First-principles data

## a-InGaZnO (In:Ga:Zn = 1:3:6), nearest metal to an H on metal at an O vacancy holding two H (charge +2)
r2SCAN meta-GGA results
remark: such values missed their lab check; a learned potential made the glass; some sites aren't minima in HSE06; some sites include a lasting rearrangement of the glass
average absolute value of e²qQ/h (C_Q) for ⁷¹Ga at 6 such sites occupied by gallium: 18.7 MHz
minimum magnitude of C_Q(⁷¹Ga) over 6 such Ga sites: 11.1 MHz
⁷¹Ga nuclear quadrupole coupling constant C_Q (largest absolute value, 6 sites with Ga in that position): 26.6 MHz
standard deviation (1σ) of the magnitude of the ⁷¹Ga quadrupolar coupling constant C_Q over 6 sites where that atom is Ga: 5.1 MHz

## amorphous ternary oxide containing gallium and zinc in a mole ratio of 1 to 5, metal atom (of those within 4 Å) whose 1s level changes most at interstitial H (charge +1)
HSE06 on r2SCAN geometries results
remark: such values missed their lab check; a learned potential made the glass; some sites include a lasting rearrangement of the glass
⁷¹Ga nuclear quadrupole coupling constant C_Q (largest absolute value, 6 sites with Ga in that position): 24.1 MHz
standard deviation (1σ) of the magnitude of the ⁷¹Ga quadrupolar coupling constant C_Q over 6 sites where that atom is Ga: 3.1 MHz

## a-InGaZnO (In:Ga:Zn = 1:4:1), metal atom (of those within 4 Å) whose 1s level changes most at interstitial H (charge +1)
LAK on r2SCAN geometries results
remark: such values missed their lab check; a learned potential made the glass; some sites include a lasting rearrangement of the glass
⁷¹Ga nuclear quadrupole coupling constant C_Q (largest absolute value, 24 sites with Ga in that position): 38.5 MHz
standard deviation (1σ) of the magnitude of the ⁷¹Ga quadrupolar coupling constant C_Q over 24 sites where that atom is Ga: 6.1 MHz
mean magnitude of the ⁷¹Ga quadrupole coupling constant C_Q over the 15 sites bonded to 4 O: 18.8 MHz
mean magnitude of the ⁷¹Ga quadrupole coupling constant C_Q over the 9 sites bonded to 5 O: 20.4 MHz